[vdW-DF3-opt1] Ca2MgRh3, (10-10) film, about 10 Å thick (on the ordered crystal's own axes), with La for the outermost Ca: density of states N(E) averaged over approximately E_F ± 0.2 eV = 0.749 states/eV per atom
[BEEF-vdW] YbAu3 (space group Pmmn), (100) surface, 9.9 Å film (remark: doubtful): density of states N(E) averaged over approximately E_F ± 0.2 eV = 0.322 states/eV per atom
[HSEsol] TiTa2Ru4Al (space group #123), (110) slab, thickness t = 4.4 Å: density of states N(E) averaged over approximately E_F ± 0.2 eV = 0.482 states/eV per atom
[PBEsol] AuCu3-type YSn3: density of states N(E) averaged over approximately E_F ± 0.2 eV = 0.550 states/eV per atom, mean Fermi speed = 7.360 10⁵ m/s
[r²SCAN] Y4SiGeS2 (space group #119), (100) slab, thickness t = 8.5 Å: density of states N(E) averaged over approximately E_F ± 0.2 eV = 0.170 states/eV per atom
[r2SCAN+SOC] Ta4Mo (space group #139), (001) slab, thickness t = 8.2 Å: density of states N(E) averaged over approximately E_F ± 0.2 eV = 0.920 states/eV per atom
[rVV10] TiMoSeTe3 (space group #12), freestanding sheet, 2-layer slab: density of states N(E) averaged over approximately E_F ± 0.2 eV = 0.748 states/eV per atom
[r²SCAN] BaSr2Mg2In2 (space group #166): density of states N(E) averaged over approximately E_F ± 0.2 eV = 0.419 states/eV per atom
[r2SCAN+D3(BJ)+SOC] HfIr2In (space group #139), (100) slab, thickness t = 4.3 Å (remark: doubtful): density of states N(E) averaged over approximately E_F ± 0.2 eV = 0.747 states/eV per atom
[r²SCAN] Mg4IrPtSi2 (space group #187): density of states N(E) averaged over approximately E_F ± 0.2 eV = 0.149 states/eV per atom
[LDA] YIr2O6, (11-20) film, about 10 Å thick (on the ordered crystal's own axes) (remark: not the ground state): density of states N(E) averaged over approximately E_F ± 0.2 eV = 0.454 states/eV per atom, maximum site-projected spin moment = 0.000 μ_B
[r²SCAN] MgHfPtZn (space group #216), (110) slab, thickness t = 4.5 Å: density of states N(E) averaged over approximately E_F ± 0.2 eV = 0.675 states/eV per atom